crystal & symmetry & system & functional & remark & result \\
\hline
HfTiAg2 & Pmm2 & 3 + 3 superlattice & DFT-r2SCAN & - & average nearest-neighbor distance around Hf (CN = 12) 3.050 Å \\
orthorhombic Nb3Ti3Si2 & Pmm2 & 1 + 1 superlattice & DFT-PBEsol & - & E_f -0.38 eV atom⁻¹ \\
Ta5Ru & C2/m & - & SCAN+rVV10 & - & N(E) within ~0.4 eV of EF 0.721 states/eV per atom \\
orthorhombic Al2Pt2NiTi & Amm2 & - & DFT-r2SCAN & - & N(E) within ~0.4 eV of EF 0.646 states/eV per atom \\
tetragonal CdCu2GeSe2S2 & P-42m & 2 + 2 superlattice & PBE0 & - & calculated bandgap 1.89 eV \\
tetragonal CdMgS2 & I-42d & - & SOGGA & - & mean atomic volume 23.4 Å³ per atom \\
tetragonal Zn2NaCsAsP & P4mm & 1 + 1 superlattice & DFT-PBEsol & doubtful & effective mass of electrons 0.13 m_e \\
monoclinic VCaSrO3 & P2/m & 1 + 1 superlattice & DFT-r2SCAN & not the ground state & mean atomic volume 13.3 Å³ per atom \\